TiTcPtAl (F-43m) by GGA-PBEsol => modulus of rigidity (Hill average) 118.8 GPa, E<sub>VRH</sub> 302.9 GPa, single-crystal elastic constant C11 389.2 GPa, single-crystal elastic constant C12 142.2 GPa, single-crystal elastic constant C44 115.7 GPa, ν<sub>H</sub> 0.275